Simulation summary

tetragonal BaSrTi<sub>2</sub>O<sub>6</sub> (P4/mmm, No. 123) (under biaxial strain of +1.2% in the (100) plane) was studied in rigid-ion Morse (force field), where its energy relative to the unstrained cell equals 2.419 meV/atom and its mean in-plane stress, positive in tension equals 2.554 GPa. hexagonal BN (+1.5% [0001] uniaxial strain, lateral dimensions fixed) was studied in rev-vdW-DF2, where its energy relative to the unstrained cell equals 0.090 meV/atom and its uniaxial stress, positive in tension equals 0.493 GPa. monoclinic Rb<sub>4</sub>Pd<sub>3</sub>Ni<sub>3</sub>S<sub>8</sub> (C2, No. 5) (+2% biaxial strain parallel to (001), zero out-of-plane strain) was studied in PBE, where its energy relative to the unstrained cell equals 2.675 meV/atom and its mean in-plane stress, positive in tension equals 0.818 GPa. trigonal WSiC<sub>2</sub> (P3m1, No. 156) (under biaxial strain of -1% in the (0001) plane) was studied in PBEsol, where its energy relative to the unstrained cell equals 3.298 meV/atom and its mean in-plane stress, positive in tension equals -4.686 GPa. Within PET-MAD-S 1.6 (machine-learned potential), LuYAl2O6 (R32) (+0.5% biaxial strain in the (10-10) plane) (remark: doubtful: the cells may differ in a second way, such as a distortion that only some of them made, so their differences needn't come from the stated change) is found to have an energy relative to the unstrained cell of -1.093 meV/atom and a mean in-plane stress, positive in tension of 0.631 GPa. Within PBE, monoclinic Rb<sub>6</sub>GaAlO<sub>6</sub> (Cm, No. 8) (under biaxial strain of -3.6% in the (001) plane) is found to have an energy relative to the unstrained cell of 7.465 meV/atom and a mean in-plane stress, positive in tension of -1.495 GPa. MnFe2 (Cmmm) (+1.5% biaxial strain in the (001) plane) was studied in MEAM (force field), where its energy relative to the unstrained cell equals 4.985 meV/atom and its mean in-plane stress, positive in tension equals 4.330 GPa. 2H-SiC (under biaxial strain of -0.8% in the (10-10) plane) was studied in Tersoff (force field), where its energy relative to the unstrained cell equals 2.257 meV/atom and its mean in-plane stress, positive in tension equals -4.668 GPa. ScCu2InO4 (P-3m1) (+2% uniaxial strain along [1-100]) was studied in PBE, where its energy relative to the unstrained cell equals 2.331 meV/atom and its uniaxial stress, positive in tension equals 2.824 GPa. HfZrO4 (P-4m2) (+0.8% biaxial strain in the (001) plane) was studied in PET-OMat-S (machine-learned potential), where its energy relative to the unstrained cell equals 2.488 meV/atom and its mean in-plane stress, positive in tension equals 4.313 GPa. Within MACE-MPA-0+D3(BJ) (machine-learned potential), monoclinic YSc<sub>4</sub>In<sub>2</sub>N<sub>7</sub> (Cm, No. 8) (+1.2% uniaxial deformation along [010]) is found to have an energy relative to the unstrained cell of 1.784 meV/atom and a uniaxial stress, positive in tension of 3.933 GPa. Within PBEsol, wurtzite InP (P6<sub>3</sub>mc, No. 186) (+0.8% uniaxial deformation along [1-100]) is found to have an energy relative to the unstrained cell of 0.427 meV/atom and a uniaxial stress, positive in tension of 0.707 GPa. SnCSi6 (P-42m) (+1.5% uniaxial strain along [001]) was studied in LDA, where its energy relative to the unstrained cell equals 1.357 meV/atom and its uniaxial stress, positive in tension equals 1.623 GPa. Within MACE-MPA-0+D3(BJ) (machine-learned potential), hexagonal MoSSe (P-6m2, No. 187) (under biaxial strain of -1.6% in the (0001) plane) is found to have an energy relative to the unstrained cell of 8.946 meV/atom and a mean in-plane stress, positive in tension of -4.868 GPa. monoclinic Ga<sub>5</sub>AlN<sub>4</sub>P<sub>2</sub> (Cm, No. 8) (under biaxial strain of +1% in the (001) plane) was studied in PBE, where its energy relative to the unstrained cell equals 1.975 meV/atom and its mean in-plane stress, positive in tension equals 2.262 GPa. CuAu-ordered AlGaAs<sub>2</sub> (P-4m2, No. 115) (+3% biaxial strain parallel to (110), zero out-of-plane strain) was studied in r2SCAN, where its energy relative to the unstrained cell equals 20.31 meV/atom and its mean in-plane stress, positive in tension equals 4.453 GPa. Within PET-OMAD-S (machine-learned potential), Zr2NiZnAl2 (C2/m) (-2% biaxial strain in the (001) plane) is found to have an energy relative to the unstrained cell of 8.736 meV/atom and a mean in-plane stress, positive in tension of -4.200 GPa. Within PET-OMat-S (machine-learned potential), cubic HfZr<sub>3</sub>C<sub>4</sub> (Pm-3m, No. 221) (under biaxial strain of -1.2% in the (110) plane) is found to have an energy relative to the unstrained cell of 5.664 meV/atom and a mean in-plane stress, positive in tension of -5.985 GPa. Within PET-MAD-S 1.6 (machine-learned potential), trigonal ZnSiN<sub>2</sub> (P3m1, No. 156) (+2% [0001] uniaxial strain, lateral dimensions fixed) is found to have an energy relative to the unstrained cell of 5.145 meV/atom and a uniaxial stress, positive in tension of 7.603 GPa. AgCuAl2 (P-6m2) (-1% biaxial strain in the (0001) plane) was studied in r2SCAN (remark: doubtful), where its energy relative to the unstrained cell equals 2.326 meV/atom. A sheet of GaTe (-1.2% biaxial strain in its plane) was studied in PBEsol, where its energy relative to the unstrained cell equals 2.717 meV/atom and its mean in-plane stress, positive in tension equals -0.958 N/m. Within bond-order (force field), rhombohedral CdZnTe<sub>2</sub> (R3m, No. 160) (+2.25% [1-100]/[11-20] shear strain) is found to have an energy relative to the unstrained cell of 0.768 meV/atom and a shear stress of 0.376 GPa. Within r2SCAN, Rb2CsScF6 (I4/m, tetragonal) (+2.4% biaxial strain in the (110) plane, other dimensions held) is found to have an energy relative to the unstrained cell of 4.906 meV/atom and a mean in-plane stress, positive in tension of 1.884 GPa. Within GFN1-xTB (tight binding), tetragonal Ge<sub>2</sub>Si (I-4m2, No. 119) (under biaxial strain of +2% in the (110) plane) is found to have an energy relative to the unstrained cell of 6.313 meV/atom and a mean in-plane stress, positive in tension of 2.083 GPa.